Simulation summary

model SiOCH: methylated a-SiO2, 2.8 Si-CH3 nm⁻², 1.4 OH nm⁻², reaction O-[C3H9Si]* + Ni(dmap)2 → O-Ni(dmap)* + [C3H9Si]dmap (Ni(dmap)2 = bis(1-dimethylamino-2-propoxo)nickel) at a full inhibitor layer of (dimethylamino)trimethylsilane (bound by SiMe3(NMe2) + H* → SiC3H9* + C2H7N; 0.7 per nm²), 1.45 nm² cell, gas at 10 Pa by transition-state theory on optB88-vdW//r2SCAN+rVV10 (remark: not checked against measurements; an unconfirmed saddle; one patch of a glass that a learned potential made; the slab may have a lower form; with estimated vibrations) => log10 of the forward rate constant from the adsorbed state (s⁻¹) at 250 °C -8.4
amorphous HfO2 surface with an OH density of 6.7 nm⁻², reaction O-H* + Hf(MeCp)2Me(OMe) → O-Hf(MeCp)2Me* + MeOH (Hf(MeCp)2Me(OMe) = methoxo(methyl)bis(methylcyclopentadienyl)hafnium) at a full inhibitor layer of ethanol (bound by EtOH + OH* → C2H5O* + H2O; 5.9 per nm²), less one molecule per cell,, 1.19 nm² cell, gas at 10 Pa by transition-state theory on ωB97M-V//r2SCAN+rVV10 (remark: not checked against measurements; a spectator ligand has slipped on or left its metal; one patch of a glass that a learned potential made; with estimated vibrations) => log10 of the forward rate constant from the adsorbed state (s⁻¹) at 250 °C -17.3
amorphous Al2O3 with 7.2 OH per nm², reaction [C6H6N]* + GaCl3 → Cl* + [C6H6N]GaCl2 at a full inhibitor layer of aniline (bound by aniline + OH* → C6H6N* + H2O; 4.5 per nm²), less one molecule per cell,, 1.11 nm² cell, gas at 10 Pa by transition-state theory on optB88-vdW//r2SCAN+rVV10 (remark: not checked against measurements; from a constrained structure, not a true saddle; one patch of a glass that a learned potential made; the slab has a lower form; with estimated vibrations) => log10 of the forward rate constant from the adsorbed state (s⁻¹) at 250 °C 3.9
clean tungsten (110) surface, reaction Hf(NMe2)4 → C8H23HfN4* + H* (by C-H scission; Hf(NMe2)4 = tetrakis(dimethylamido)hafnium) at a full inhibitor layer of aniline (bound by aniline → C6H6N* + ½ H2; 2.7 per nm²), less one molecule per cell,, 1.48 nm² cell, gas at 10 Pa by transition-state theory on optB88-vdW//r2SCAN+rVV10 (remark: not checked against measurements; with estimated vibrations) => log10 of the forward rate constant from the adsorbed state (s⁻¹) at 250 °C 2.5
clean copper (111) surface, reaction Ru(tmm)(CO)3 → Ru(tmm)(CO)2* + CO* (Ru(tmm)(CO)3 = tricarbonyl(trimethylenemethane)ruthenium) at a full inhibitor layer of butylphosphonic acid (bound by BuPO3H2 → PC4H10O3* + ½ H2; 5.4 per nm²), 1.48 nm² cell, gas at 10 Pa by transition-state theory on rev-vdW-DF2//r2SCAN+rVV10 (remark: not checked against measurements; a higher saddle may lie on the way; a surface atom is drawn up, over an unknown barrier; an unconfirmed saddle; the inhibitors move aside, over an unknown barrier; with estimated vibrations) => log10 of the forward rate constant from the adsorbed state (s⁻¹) at 250 °C -17.2
clean ruthenium (0001) surface, reaction [C4H9S]* + CCTBA → [C4H9S]Co2(CO)5(C6H10)* + CO (CCTBA = dicobalt hexacarbonyl tert-butylacetylene) at a full inhibitor layer of butanethiol (bound by BuSH → C4H9S* + ½ H2; 5.7 per nm²), 1.57 nm² cell, gas at 10 Pa by transition-state theory on optB88-vdW//r2SCAN+rVV10 (remark: not checked against measurements; from a constrained structure, not a true saddle; with estimated vibrations) => log10 of the forward rate constant from the adsorbed state (s⁻¹) at 250 °C -60.4
bare TiN(100), reaction [C2H5O]* + Ru(chd)(CO)3 → [C2H5O]Ru(chd)(CO)2* + CO (Ru(chd)(CO)3 = tricarbonyl(1,3-cyclohexadiene)ruthenium) at a full inhibitor layer of ethanol (bound by EtOH → C2H5O* + ½ H2; 6.7 per nm²), 1.78 nm² cell, gas at 10 Pa by transition-state theory on rev-vdW-DF2//r2SCAN+rVV10 (remark: not checked against measurements; from a constrained structure, not a true saddle; its electronic state is in doubt; with estimated vibrations) => log10 of the forward rate constant from the adsorbed state (s⁻¹) at 250 °C -43.8
amorphous WO3 with 4.1 OH per nm² (a model of tungsten's native oxide), carrying the product of O-H* + RuCp2 → O-Ru(C5H5)* + CpH, reaction Ru(C5H5)* + H2 → RuH(C5H5)* + H* (with that H on an atom that held the fragment), 1.46 nm² cell, gas at 10 Pa by transition-state theory on optB88-vdW//r2SCAN+rVV10 (remark: not checked against measurements; one patch of a glass that a learned potential made; the path was followed in a higher electronic state; the precursor's own reaction is doubtful) => log10 of the forward rate constant from the adsorbed state (s⁻¹) at 250 °C -2.1
H-passivated Si(110) with a single H bonded to every outermost Si atom, reaction MoOCl4 → MoOCl3* + Cl* (opening one of the surface's Si-Si bonds), 1.25 nm² cell, gas at 10 Pa by transition-state theory on rev-vdW-DF2//r2SCAN+rVV10 (remark: this method missed its lab check on sticking probabilities; a higher saddle may lie on the way; a spin crossing wasn't calculated; an approximate top, which may be no true saddle; an electron probably moves on adsorption; its electronic state is in doubt) => log10 of the forward rate constant from the adsorbed state (s⁻¹) at 250 °C -3.5